crystal	space group	case	method	result
GaCaGeH	#156	biaxial ε<sub>∥</sub> = +1%, (0001) plane	r2SCAN	harmonic mean of the directional hole effective masses 0.242 m_0; strain energy 1.788 meV atom⁻¹; mean in-plane stress σ<sub>∥</sub> (positive = tensile) 1.768 GPa
Al<sub>4</sub>PAsSb<sub>2</sub>	#8	-	PBE+D3(BJ)	harmonic mean of the directional hole effective masses 0.222 m_0
Sn<sub>4</sub>ZrS<sub>8</sub>Se<sub>2</sub>	#156	-	r2SCAN	harmonic mean of the directional hole effective masses 0.593 m_0
Mo<sub>2</sub>W<sub>2</sub>S<sub>7</sub>Se	#6	biaxial ε<sub>∥</sub> = -0.8%, (001) plane	PBE+D3(BJ)	harmonic mean of the directional hole effective masses 0.761 m_0; strain energy 2.184 meV atom⁻¹; mean in-plane stress σ<sub>∥</sub> (positive = tensile) -2.328 GPa